Simulation summary

* gaseous GeHBr, name: bromogermylene: CCSD(T)//ωB97X-D3(BJ) vertical ionization potential 9.50 eV
* MoBr4 adsorbed on Si-terminated hexagonal MoSi2(10-11): optB88-vdW//rev-vdW-DF2 (remark: the same calculation in rev-vdW-DF2 missed its lab check on binding energies; the surface itself rearranges) ΔG of adsorption at 200 °C and a pressure of 10 Pa, harmonic adsorbate model -1.61 eV, ΔG of adsorption at 300 °C and a pressure of 10 Pa, harmonic adsorbate model -1.31 eV, ΔG of adsorption at 400 °C and a pressure of 10 Pa, harmonic adsorbate model -1.02 eV
* SiIOC(CH3)(CHC(CH3)(O))* → acac* + SiI* on the Si-terminated CoSi2(111) surface, acac: acetylacetonate: r2SCAN+rVV10//rev-vdW-DF2 (remark: not checked against measurements) reaction energy E_rxn, non-interacting separate adsorbates 0.33 eV
* W adatom on a free-standing 1H-WS2 monolayer with a V_S2 column vacancy (top and bottom S of the same column missing), in its adsorbed configuration: r2SCAN+rVV10 (remark: this method missed its lab check) vertical distance from the sheet midplane 1.57 Å